We ran PBEsol ΔSCF on r2SCAN geometries on the Al_Ga–Vac_Zn center in IGZO (InGaZnO4) (space group P2/m) (Ga and Zn ordered in rows, charge -2, atom: O with 1 Al at 1.76 Å, 1 Ga at 1.83 Å and 1 Zn at 2.14 Å, 1.8 Å from the defect) (remark: such values missed their lab check) and found that its O 1s core-level shift relative to the same site in the perfect crystal is -1.45 eV and its O 1s binding energy minus its site-averaged value in the defect-free lattice is -1.19 eV.
When an O atom (in C6H19AlHfN3O2; bonded to Al and Hf) of the adsorbed product of the step Al-O-H* + Hf(NMe2)4 → Al-O-Hf(NMe2)3* + HNMe2 (earlier: AlMe3 monomer binds at O-H and loses Me as CH4, then H2O replaces the grafted group's Me with OH, releasing CH4 (twice)) on (101) face of alpha-cristobalite SiO2 carrying 4.9 hydroxyls per square nanometre as single silanols (adsorption density 0.61 nm⁻²) is calculated with PBEsol ΔSCF on r2SCAN+rVV10 geometries (remark: not checked against measurements; the product may have lower forms), the O 1s BE shift from O with 2 bonded H neighbors in H2O vapor is -3.84 eV.